Simulation summary

compound; symmetry; system; functional; remark; result; experiment
trigonal ordered ZnS₀.₇₅Se₀.₂₅; P3m1, trigonal; +1.5% biaxial strain in the (0001) plane, other dimensions held; PBEsol; -; "mean distance to the nearest neighbour 2.352 Å; shortest distance from Zn to its first shell of neighbours 2.333 Å; longest distance from Zn to its first shell of neighbours 2.455 Å"; -
Au4GaAl7; R3m; -; MACE-MPA-0 (machine-learned potential); -; volume 18.7 Å³ per atom; -
CuAu-ordered In₀.₅Ga₀.₅P; P4̄m2, tetragonal; -; LDA; doubtful: it includes the strain energy of another functional's geometry; formation energy -0.27 eV per atom; -
Hf2ZrTiN4; Pmm2; -; PET-MAD-S 1.6 (machine-learned potential); -; lowest optical phonon at the zone centre (negative if imaginary) 107.2 cm⁻¹; -
trigonal Mg₄H₂O₅; P3̄m1, trigonal; +1.5% uniaxial strain along [1-100]; PBE+D3(BJ); -; "energy relative to the unstrained cell 1.373 meV/atom; uniaxial stress, positive in tension 3.427 GPa"; -
PbC11; P-6m2; -; PET-OMat-S (machine-learned potential); doubtful: it includes the strain energy of another functional's geometry; formation energy 2.28 eV per atom; -
orthorhombic Ni₄CoMn₃; Cmmm, orthorhombic; -; LDA; -; "density of states within about 0.2 eV of the Fermi level 1.132 states/eV per atom; spin polarisation near the Fermi level -14.58 %; largest spin moment on one atom 3.187 μB"; -
monoclinic Ni₃CoGeSi₃; Pm, monoclinic; -; r²SCAN; doubtful: the average over energy may be far from the value at the Fermi level itself, and can even change the other way; density of states within about 0.2 eV of the Fermi level 0.260 states/eV per atom; -
tetragonal ordered InP₀.₈As₀.₂; I4̄m2, tetragonal; -1.5% biaxial strain in the (001) plane; PBE; doubtful: the gap is so narrow that the bands may be inverted; electron effective mass 0.02 electron masses; -
GeSb₂Se₂Te₂; -; two-dimensional (2D) nanosheet; HSE06@PBE; -; calculated band gap 0.86 eV; -
monoclinic Au₂Ni₅; C2/m, monoclinic; -; EAM (force field); without LO-TO splitting; highest zone-center phonon 232 cm⁻¹; -
rhombohedral beta-CuCNS; -; -; B3LYP; -; calculated band gap 3.70 eV; optical gap = 3.6 eV (β, p-type, absorption edge at 345 nm, diffuse reflectance)
trigonal TiSi₂C₃; P3m1, trigonal; -; PBEsol; -; formation energy -0.14 eV per atom; -
Lu2Ge2O5; P-3m1; -; PBEsol; -; volume 14.7 Å³ per atom; -
orthorhombic Ti₂SrSnO₆; Amm2, orthorhombic; -; PBEsol; doubtful; hole mass (harmonic mean over directions) 1.490 m_e; -
cubic GeTiO₃; Pm3̄m, cubic; -; PBEsol; -; "lowest optical phonon at the zone centre (negative if imaginary) -242.6 cm⁻¹; mean electronic relative permittivity 9.740; long-wavelength refractive index (mean over directions) 3.121; birefringence (extraordinary less ordinary index) 0.000"; -
rhombohedral BaTiO3; R3m; at 12 GPa; HSE03; -; calculated band gap 3.24 eV; BaTiO3 (perovskite, P4mm) at ambient pressure: band gap = 3.3 eV (approximate)
trigonal ordered MoS₁.₅Se₀.₅; P3̄m1, trigonal; -; MACE-MPA-0 (machine-learned potential); doubtful: it includes the strain energy of another functional's geometry; formation energy -0.80 eV per atom; -
trigonal MgGeNSb; P3m1, trigonal; -; MACE-MPA-0 (machine-learned potential); without LO-TO splitting; highest zone-center phonon 622 cm⁻¹; -
rhombohedral ordered BaS₀.₅Te₀.₅; R3̄m, rhombohedral; +0.75% biaxial strain in the (0001) plane; revTPSS; -; calculated smallest direct gap 2.034 eV; -
cubic SnAg₂Cu; Fm3̄m, cubic; -; SevenNet-l3i5 (machine-learned potential); -; "elastic constant C11 80.02 GPa; elastic constant C12 100.1 GPa; elastic constant C44 23.26 GPa"; -
trigonal Al₁₀WNb; P312, trigonal; -; PBE; -; volume 15.9 Å³ per atom; -
NbWSSe3; P3m1; -; PBE; -; density of states within about 0.2 eV of the Fermi level 0.488 states/eV per atom; -
monoclinic NbV₂TiO₈; C2/m, monoclinic; -; PBE; -; "density of states within about 0.4 eV of the Fermi level 0.480 states/eV per atom; spin polarisation near the Fermi level 91.82 %; shear modulus (Hill average) 98.21 GPa; Young's modulus (Hill average) 254.3 GPa; largest spin moment on one atom 1.089 μB; Poisson's ratio (Hill average) 0.295"; -